Calculated properties

formula, space group, system, theory, result
B20 ruthenium monosilicide, -, "biaxially strained by -3% in the (111) plane, cell otherwise fixed", GAM, lowest zone-centre optic mode frequency (negative when imaginary) 194.0 cm⁻¹
Sr2CN2I2, "C2/m, no. 12", -, DFT (PBEsol), lowest zone-centre optic mode frequency (negative when imaginary) 51.49 cm⁻¹
orthorhombic silicon diselenide, -, external pressure of 2 GPa, rev-vdW-DF2, "lowest zone-centre optic mode frequency (negative when imaginary) 72.97 cm⁻¹; average lattice thermal conductivity at 300 K 5.344 W/m·K; isotopically pure lattice thermal conductivity κ_pure at 300 K, averaged over x, y and z 5.604 W/m·K"
SnPbSSe, "R-3m, no. 166", -, DFT (r2SCAN), lowest zone-centre optic mode frequency (negative when imaginary) -45.68 cm⁻¹
C15 TaV2, Fd-3m, -3% uniaxial strain along [110], HISS, lowest zone-centre optic mode frequency (negative when imaginary) 111.8 cm⁻¹
ordered CdGe0.5Si0.5P2, "I-4, no. 82", external pressure of 3 GPa, PET-OMat-S (machine-learned potential), lowest zone-centre optic mode frequency (negative when imaginary) 61.34 cm⁻¹
AlGaScN3, "Imm2, no. 44", -1.5% uniaxial deformation along [010], DFT (PBEsol), "lowest zone-centre optic mode frequency (negative when imaginary) 154.4 cm⁻¹; average lattice thermal conductivity at 300 K 8.998 W/m·K; isotopically pure lattice thermal conductivity κ_pure at 300 K, averaged over x, y and z 9.018 W/m·K"
GaV2C, "P63/mmc, no. 194", -, hybrid DFT (HSE06), lowest zone-centre optic mode frequency (negative when imaginary) 101.7 cm⁻¹